DFT results

TaV₅ (P-62m, no. 189); DFT (r2SCAN); density: 8.322 g/cm³; mean distance to the nearest neighbour: 2.623 Å; lattice constant a: 4.615 Å; lattice constant c: 4.714 Å; mean distance from the V site to its 12 nearest neighbours: 2.736 Å
RaAs2O6 (P-31m), +1.6% uniaxial strain along [1-100]; B1WC; calculated band gap: 4.9 eV
C14H8AuSb6O2 (P-1), at 3 GPa; r2SCAN+D3(BJ); volume: 13 Å³ per atom
ordered InP₀.₅Sb₀.₅ (P3m1, no. 156); hybrid DFT (HSE06); calculated band gap: 0.0 eV
MnRh₂S₄ (Fd-3m, no. 227); PET-OMat-S (machine-learned potential); energy of formation: -0.5 eV per atom
CoFe₃Ni₄ (I4/mmm, no. 139); MACE-MPA-0 (machine-learned potential); volume: 11 Å³ per atom
Pt₈Rh (I4/mmm, no. 139); DFT (r2SCAN); density of states within about 0.2 eV of the Fermi level: 1.811 states/eV per atom
Al₅Ru₂Ti (Pmmm, no. 47); HSE12s; calculated band gap: 0.0 eV
Na5HCl4 (I4/mmm); DFT-PBEsol; calculated smallest direct gap: 4.378 eV
FeSc₂Si₂ (Immm, no. 71); SevenNet-0 (machine-learned potential); shear modulus (Hill average): 45.16 GPa; Young's modulus (Hill average): 119.6 GPa; Poisson's ratio (Hill average): 0.324; longitudinal speed of sound in a polycrystal: 6.499 km/s; transverse speed of sound in a polycrystal: 3.315 km/s; elastic Debye temperature: 436.0 K
Ag₂AsCuS₄ (Ama2, no. 40); DFT (r2SCAN); energy of formation: -0.1 eV per atom
ordered MoTe₀.₂₅S₁.₇₅ (R3m, no. 160); MS1; calculated smallest direct gap: 1.615 eV
PdPtTa₆ (Pm-3, no. 200), +1.6% uniaxial deformation along [111]; DFT-PBEsol; volume: 17 Å³ per atom
AgAlSe₂ (I4/mcm, no. 140), fixed NaAlSe₂ cell; PBEsol+D3(BJ); calculated band gap: 0.0 eV [measured: unstrained AgAlSe2 (chalcopyrite, I-42d): band gap = 2.55 eV]
CaCu₂Ga₄Y (Amm2, no. 38); PET-MAD-S 1.6 (machine-learned potential); energy of formation: -0.5 eV per atom
MgSe₄TeZn₄ (Imm2, no. 44), -3.6% (001) biaxial strain; DFT-PBEsol; volume: 23 Å³ per atom